DFT results

| Formula | Space group | measured | Theory | Result |
|---|---|---|---|---|
| NiZrF6 | Fm-3m, #225 | - | r2SCAN+U | bulk modulus 93 GPa |
| TlGa4AsP4 | I-4, #82 | - | r2SCAN with spin-orbit coupling | spin splitting at the conduction edge in r2SCAN 0.000 meV; Rashba coefficient of the conduction edge in r2SCAN 0.00 eV Å; valley splitting of the valence edge in r2SCAN 0.000 meV |
| LiPrMg4Bi4 | P3m1, #156 | - | r2SCAN meta-GGA | volume 28.8 Å³/atom |
| FeVMoO7 | P-1, #2 | - | r2SCAN+U | density 3.63 g/cm³ |
| NaAg3O2 | Ibam | - | r2SCAN+rVV10 | bulk modulus 75 GPa |
| LuRh4Zn3 | Im-3m, #229 | - | r2SCAN meta-GGA | formation energy -0.58 eV/atom |
| SrRh3Sn2 | P6/mmm, #191 | - | r2SCAN meta-GGA | volume 20.4 Å³/atom |
| KBa2Te3 | C2/m, #12 | - | HSE06 hybrid DFT | calculated band gap 1.73 eV |
| dicesium trisulfide (Cs2S3) | Cmc2_1, #36 | density 3.47 g/cm³ | r2SCAN+rVV10 | density 3.60 g/cm³; energy above competing phases -38 meV/atom; cohesive energy 3.18 eV/atom |
| Cs3BP2 | R-3m | Cs3BP2 (monoclinic): density 3.548 g/cm³ (single crystal, X-ray density) | r2SCAN+rVV10 | density 3.80 g/cm³; energy above competing phases 14 meV/atom; cohesive energy 3.20 eV/atom |
| Cs2MoI3Br3 | Amm2, #38 | - | r2SCAN+rVV10 | formation energy -1.15 eV/atom |
| TiFeB | P-62m, #189 | - | DFT (PBE) | volume 10.2 Å³/atom |
| SrAuBi | P6_3/mmc, #194 | - | r2SCAN meta-GGA | formation energy -0.85 eV/atom |
| K3Sc2GaO6 | C2/m, #12 | - | DD-r2SCANH with spin-orbit coupling | excess of the least direct gap over the band gap by DD-r2SCANH 0.00 eV |
| Mn2PI | P-3m1 | - | r2SCAN+rVV10 | density 5.04 g/cm³; energy above competing phases 46 meV/atom; cohesive energy 3.61 eV/atom |
| KIOF4 | Pm | - | r2SCAN meta-GGA | volume 19.4 Å³/atom |